Simulation summary

According to r²SCAN+rVV10, tetrakis(tert-butoxo)hafnium adsorbed on bare Mo(110) slab (1.54 nm² cell) has a dipole moment change per cell upon adsorption (positive end outward = positive) of 1.34 e Å, a ΔΦ of -1.61 eV, a zero-point energy correction to the adsorption energy of -0.08 eV and a molar entropy of adsorption (harmonic) at 250 °C and 1 bar of -308 J/(mol K).
According to r²SCAN+rVV10, HfI4 adsorbed on bare Cu(111) slab (0.88 nm² cell) has a dipole moment change per cell upon adsorption (positive end outward = positive) of 0.27 e Å, a ΔΦ of -0.55 eV, a zero-point energy correction to the adsorption energy of 0.00 eV and a molar entropy of adsorption (harmonic) at 250 °C and 1 bar of -185 J/(mol K).
At the r²SCAN+rVV10 level, H2 adsorbed on amorphous Si3N4 with 4.3 NH2 and 4.3 NH per nm², carrying the product of Mo(C6H6)2 → Mo(C6H6)* + C6H6 (1.16 nm² cell) (remark: includes a rearrangement of the surface; one patch of a glass that a learned potential made; the adsorbed molecule has a nearly broken bond; the precursor's own reaction is doubtful; the slab has a lower form) shows a dipole moment change per cell upon adsorption (positive end outward = positive) of -0.27 e Å, a zero-point energy correction to the adsorption energy of 0.13 eV and a molar entropy of adsorption (harmonic) at 250 °C and 1 bar of -124 J/(mol K).
According to r²SCAN+rVV10, PH3 adsorbed on Ge(100)-(2×1) with H-Ge-Ge-H surface dimers (one H per dimer atom) (1.28 nm² cell) has a dipole moment change per cell upon adsorption (positive end outward = positive) of 0.08 e Å, a zero-point energy correction to the adsorption energy of 0.04 eV and a molar entropy of adsorption (harmonic) at 250 °C and 1 bar of -112 J/(mol K).
At the r²SCAN+rVV10 level, aniline adsorbed on monoclinic HfO2(-111) hydroxylated to 2.3 OH/nm² at terminal sites and 2.3 OH/nm² at bridging sites (1.31 nm² cell) shows a dipole moment change per cell upon adsorption (positive end outward = positive) of 0.42 e Å, a zero-point energy correction to the adsorption energy of 0.08 eV and a molar entropy of adsorption (harmonic) at 250 °C and 1 bar of -190 J/(mol K).
At the r²SCAN+rVV10 level, 1,3-diisopropylimidazol-2-ylidene adsorbed on a-Al2O3 (7.2 OH/nm²) (2.22 nm² cell) (remark: one patch of a glass that a learned potential made; the slab has a lower form) shows a dipole moment change per cell upon adsorption (positive end outward = positive) of 0.95 e Å, a zero-point energy correction to the adsorption energy of 0.10 eV and a molar entropy of adsorption (harmonic) at 250 °C and 1 bar of -210 J/(mol K).
At the r²SCAN+rVV10 level, dimethylbis(methylcyclopentadienyl)hafnium adsorbed on hydroxylated m-ZrO2(-111) slab carrying 4.5 bridging OH per nm² (1.33 nm² cell) shows a dipole moment change per cell upon adsorption (positive end outward = positive) of -0.01 e Å, a zero-point energy correction to the adsorption energy of 0.02 eV and a molar entropy of adsorption (harmonic) at 250 °C and 1 bar of -191 J/(mol K).
At the r²SCAN+rVV10 level, methanethiol adsorbed on a-SiO2 (4.1 OH/nm²) (1.45 nm² cell) (remark: one patch of a glass that a learned potential made; the slab has a lower form) shows a dipole moment change per cell upon adsorption (positive end outward = positive) of -0.08 e Å, a zero-point energy correction to the adsorption energy of 0.04 eV and a molar entropy of adsorption (harmonic) at 250 °C and 1 bar of -139 J/(mol K).
According to r²SCAN+rVV10, 1,2-ethanedithiol adsorbed on bare Ru(0001) slab (1.01 nm² cell) has a dipole moment change per cell upon adsorption (positive end outward = positive) of 0.94 e Å, a ΔΦ of -1.70 eV, a zero-point energy correction to the adsorption energy of 0.04 eV and a molar entropy of adsorption (harmonic) at 250 °C and 1 bar of -211 J/(mol K).
At the r²SCAN+rVV10 level, aniline adsorbed on bare Ta(110) slab (1.23 nm² cell) shows a dipole moment change per cell upon adsorption (positive end outward = positive) of 0.86 e Å, a ΔΦ of -1.29 eV, a zero-point energy correction to the adsorption energy of -0.11 eV and a molar entropy of adsorption (harmonic) at 250 °C and 1 bar of -217 J/(mol K).
According to r²SCAN+rVV10, dicarbonyl(cyclopentadienyl)cobalt adsorbed on clean TiN(100) (1.16 nm² cell) (remark: the adsorbed molecule has a nearly broken bond) has a dipole moment change per cell upon adsorption (positive end outward = positive) of -0.75 e Å, a ΔΦ of 1.15 eV, a zero-point energy correction to the adsorption energy of -0.09 eV and a molar entropy of adsorption (harmonic) at 250 °C and 1 bar of -181 J/(mol K).
According to r²SCAN+rVV10, butanethiol adsorbed on Si(100)-(2×1), with one Cl on each dimer atom (1.18 nm² cell) has a dipole moment change per cell upon adsorption (positive end outward = positive) of -0.01 e Å, a zero-point energy correction to the adsorption energy of 0.02 eV and a molar entropy of adsorption (harmonic) at 250 °C and 1 bar of -159 J/(mol K).
At the r²SCAN+rVV10 level, MoOCl4 adsorbed on a-Ta2O5 (4.7 OH/nm²) (1.27 nm² cell) (remark: includes a surface proton's move; one patch of a glass that a learned potential made; the slab has a lower form) shows a dipole moment change per cell upon adsorption (positive end outward = positive) of -0.87 e Å, a zero-point energy correction to the adsorption energy of 0.05 eV and a molar entropy of adsorption (harmonic) at 250 °C and 1 bar of -181 J/(mol K).
At the r²SCAN+rVV10 level, aniline adsorbed on bare Ir(111) slab (1.02 nm² cell) shows a dipole moment change per cell upon adsorption (positive end outward = positive) of 1.00 e Å, a ΔΦ of -1.78 eV, a zero-point energy correction to the adsorption energy of 0.02 eV and a molar entropy of adsorption (harmonic) at 250 °C and 1 bar of -237 J/(mol K).
At the r²SCAN+rVV10 level, (tert-butyl)phosphine adsorbed on bare Si0.5Ge0.5(100), with buckled dimers (p(2×2)) (1.22 nm² cell) (remark: one random arrangement of the alloy) shows a dipole moment change per cell upon adsorption (positive end outward = positive) of 0.73 e Å, a zero-point energy correction to the adsorption energy of 0.05 eV and a molar entropy of adsorption (harmonic) at 250 °C and 1 bar of -175 J/(mol K).
At the r²SCAN+rVV10 level, HfCl4 adsorbed on hydroxylated hexagonal La2O3(0001), with 10.0 OH per nm² (1.20 nm² cell) (remark: includes a rearrangement of the surface; the slab has a lower form; the surface has many forms, and lower ones may exist) shows a dipole moment change per cell upon adsorption (positive end outward = positive) of -1.36 e Å, a zero-point energy correction to the adsorption energy of 0.11 eV and a molar entropy of adsorption (harmonic) at 250 °C and 1 bar of -212 J/(mol K).